DFT results

Co₆RhIr (space group P6̄m2) by r2SCAN meta-GGA => mean Bader basin volume (Co) 10.3 Å³, mean Bader basin volume (Rh) 14.9 Å³, mean Bader basin volume (Ir) 16.9 Å³
La₂Rh₅GaB₂ (space group P4/mbm) by r2SCAN meta-GGA => nearest neighbours (Rh–B) 2.26 Å, nearest neighbours (La–B) 2.78 Å, nearest neighbours (Rh–Ga) 2.79 Å